Calculated properties

AlBAs2 (P-6m2) by r²SCAN+rVV10 (remark: doubtful: it includes the strain energy of another functional's geometry) -> energy of formation 0.57 eV/atom
monoclinic TaW2Si6 (C2/m) by GGA-PBEsol -> energy of formation -0.47 eV/atom
tetragonal NdAuOS (P4/nmm) by MACE-MPA-0 (machine-learned potential) -> energy of formation -1.88 eV/atom
monoclinic SnGe7S2Se6 (Pm) by rev-vdW-DF2 -> energy of formation -0.31 eV/atom